Crystal	Space group	System	Functional	Remark	Result
amorphous InGaZnO4	-	Zn atom (neighbours O at 1.91, 1.98, 2.08 and 2.24 Å; H at 1.79 Å; nearest metal In at 3.08 Å; 1.79 Å from the defect) at interstitial H (charge -1; as H on metal; nearest metals Zn at 1.8 Å, In at 2.0 Å, Ga at 2.8 Å, Ga at 3.1 Å and In at 3.2 Å)	r2SCAN ΔSCF	not checked against measurements; a learned potential made the glass; usually not the lowest form at this charge; without the cell's charged background, about 0.2 eV higher per unit of positive charge	Zn 2p core-level binding energy shift relative to the Zn average in the defect-free film -0.27 eV
borosilicate glass with an atomic ratio B:Si = 4:15 (modeled as Si₃₀B₈O₇₂)	-	reaction Si-O + H2O → Si-OH + H-O of one molecule with one Si-O bond, at one 1.62 Å bond picked for a low transition state, with the attacked Si bonded to 4 O, and the leaving O to 2 Si at an angle of 149° to the bond	transition-state theory on r2SCAN+rVV10	not checked against measurements; the glass is a bond-switching model; no tunnelling or back reaction	log₁₀ A (pre-exponential factor A in s⁻¹, with zero-point correction, 25 °C) 13.8; lg k at 400 °C (rate constant k in s⁻¹, reactant molecule already beside the bond) 6.5; lg r at 400 °C (reaction frequency r per bond in s⁻¹, gas uptake equilibrated at 1 bar) 0.6; log₁₀ A (pre-exponential factor A in s⁻¹, with zero-point correction, 400 °C) 12.7; lg k at 900 °C (rate constant k in s⁻¹, reactant molecule already beside the bond) 8.8; lg r at 900 °C (reaction frequency r per bond in s⁻¹, gas uptake equilibrated at 1 bar) 2.6
splitting of chemisorbed H₂O into adsorbed OH and a hydrogen adatom on Al-terminated Al₃Ta(110)	-	-	harmonic transition-state theory on r2SCAN+rVV10//rev-vdW-DF2	the same calculation in rev-vdW-DF2 missed its lab check on barriers	log10 k_fwd (s⁻¹) at 200 °C 8.0; log10 k_fwd (s⁻¹) at 300 °C 8.7; log10 k_fwd (s⁻¹) at 400 °C 9.3; log₁₀(k_−1/s⁻¹), reverse step, per site with θ = 1 for each reacting adsorbate, T = 300 °C 1.4; log₁₀ of the surface reaction probability per collision from the gas phase at 300 °C -1.2
thallium interstitial in hydrogenated silicon nitride glass (SiN:H), 20 at.% hydrogen	-	charge +3, Fermi level at mid-gap, mean over cells' lowest sites	DD-PBE0 on r2SCAN geometries	not checked against measurements; the glass is a bond-switching model; the guest binds to a flaw of the glass in some cells	E_sol vs. isolated Tl atom 1.91 eV
beta-Ga2O3	C2/m	Rh on Ga's site, in its lowest form at each charge	DD-r2SCAN	not checked against measurements	V_rel (q = 0) 2.4 Å³; strain derivative of the formation energy in charge state 0 under tensile biaxial strain in the (001) plane -49 meV/%; dE_f/dε (uniaxial stress ∥ [100], tensile ε > 0, q = 0) -9 meV/%
AlN(0001), with NH2 on three in four of the top Al atoms and NH3 on the rest, carrying the product of N-H* + MoCl5 → N-MoCl4* + HCl	-	H2 adsorbed, 1.00 nm² cell	optB88-vdW//r2SCAN+rVV10	not checked against measurements; the polar slab has an unscreened field; the precursor's own reaction is doubtful	molecular ΔE_ads (negative for binding) -0.02 eV
m-zirconium dioxide	-	Hᵢ–N_O, charge +2, at a 3-fold site of O, C1 symmetry, local vibrational mode: the highest of 3, mainly a stretch of N-H	r2SCAN	-	v = 0 → 1 transition wavenumber in this mode's one-dimensional anharmonic potential 3239 cm-1; anharmonic first-overtone frequency 6322 cm-1; ν_anh(0→1) with D replacing H 2397 cm-1; ν(H)/ν(D) (anharmonic) 1.351; (ν_anh − ν_harm)/ν_harm -4.5 %
the gas-phase dissociative ionization e⁻ + RuBr2 → RuBr⁺ + Br + 2 e⁻	-	-	ωB97M-V//ωB97X-D3(BJ)	not checked against measurements	0 K thermochemical threshold energy 11.33 eV
hydroxylated α-Al₂O₃(0001) surface with 15.3 bridging OH groups per nm²	-	Cl atom (bonded to Si; one of 4 alike) of intact adsorbed Si2Cl6, coverage 0.73 per nm²	r2SCAN ΔSCF on r2SCAN+rVV10 geometries	not checked against measurements; partly dissociated, with a bond stretched by over 18%; a bond of the surface opens	Cl 2p3/2 CLS vs. Si-bonded Cl in gas-phase Si₂Cl₆ -2.79 eV; Cl 2p3/2 initial-state shift vs. Si-bound Cl in Si₂Cl₆(g) -1.94 eV; Cl 2p3/2 core-level shift minus its initial-state part, relative to Cl bonded to Si in gas-phase Si₂Cl₆ -0.85 eV
zinc-blende Si₀.₅Ge₀.₅	-	Nᵢ center, an ordered alloy, in the lowest form on its migration path	r2SCAN	not checked against measurements	relaxation volume at charge -1, Fermi level at the top of the valence band 7.1 Å³; Ω_rel for q = -1 with E_F at the conduction-band minimum 9.9 Å³
amorphous SiO2 with 4.1 OH per nm²	-	methanethiol adsorbed, 1.45 nm² cell	transition-state theory on ωB97M-V//r2SCAN+rVV10	not checked against measurements; one patch of a glass that a learned potential made; the slab has a lower form	Arrhenius E_des for intact molecular desorption at 250 °C 0.54 eV; log10(k_des/s⁻¹) for molecular desorption at 150 °C 9.1; log10(k_des/s⁻¹) for molecular desorption at 250 °C 10.4; log10(k_des/s⁻¹) for molecular desorption at 350 °C 11.2; log10(k_des/s⁻¹) for molecular desorption at 450 °C 11.8
wurtzite gallium(III) nitride	P6₃mc, #186	F_N–As_N, charge +2	r2SCAN	such values missed their lab check, which had only other elements	initial-state Ga 2p core-level shift ΔE_B with respect to the perfect crystal for the atom at 1.6 Å from the defect centre 1.68 eV; initial-state Ga 2p core-level shift ΔE_B with respect to the perfect crystal for the atom at 2.4 Å from the defect centre 0.96 eV; initial-state Ga 2p core-level shift ΔE_B with respect to the perfect crystal for the atom at 2.6 Å from the defect centre 1.54 eV; initial-state Ga 2p core-level shift ΔE_B with respect to the perfect crystal for the atom at 2.7 Å from the defect centre 1.56 eV; ΔE_B(Ga 2p) relative to the perfect crystal (initial state, mean of 2 atoms 3.5 Å from the defect centre) 0.72 eV; initial-state Ga 2p core-level shift ΔE_B with respect to the perfect crystal for the atom at 3.6 Å from the defect centre 1.45 eV